First-principles data

Crystal, Space group, Method, Remark, Result
"Immm Sr2PdO3(001) on F-43m GaAs(110), fit 3", -, r2SCAN+rVV10, -, interfacial work of separation 0.407 J m⁻²; shortest nearest-neighbour distance across the interface 3.16 angstrom; interface dipole barrier -0.973 eV
MgS/MgSTe (Te fraction 0.25) heterojunction on MgS0.875Te0.125(001), -, HSE06+SOC, -, E_c(MgS0.75Te0.25) - E_c(MgS) -0.0251 eV; E_v(MgS) - E_v(MgS0.75Te0.25) -1.33 eV; calculated bandgap of MgS 4.42 eV; calculated bandgap of MgS0.75Te0.25 3.06 eV
cubic NaCl(100)/cubic AgCl(100) stack, -, r2SCAN+rVV10 with HSE06 band edges, -, E_v(NaCl) - E_v(AgCl) -1.84 eV; E_c(NaCl) - E_c(AgCl) 2.48 eV
YZnGe, P63/mmc, r²SCAN, -, magnetic moment per atom 0.00 μ_B/atom
"cubic Ag(110) contact to rhombohedral RbErS2(10-14), lattice match 3", -, r2SCAN+rVV10 with HSE06 band edges, this method failed a lab check: a barrier's change between two metals on one substrate; 4f levels left out, barrier height Φ_Bn 0.815 eV; barrier height Φ_Bp 2.35 eV
orthorhombic Sr2Si(100)/rhombohedral SrCN2(11-20) interface, -, r2SCAN+rVV10, -, interfacial work of separation 0.757 J m⁻²; shortest nearest-neighbour distance across the interface 2.54 angstrom; interface dipole barrier 0.533 eV
GeI2 on ZrS3, -, r2SCAN+rVV10, -, areal binding energy 12.9 meV/Å^2; vdW gap width 3.54 angstrom; interfacial dipole step ΔV -0.0159 eV
tetragonal Sr4As2O(101)/tetragonal AgAlTe2(110) stack, -, r2SCAN+rVV10 with HSE06 band edges, -, E_v(Sr4As2O) - E_v(AgAlTe2) 0.722 eV; E_c(Sr4As2O) - E_c(AgAlTe2) 0.508 eV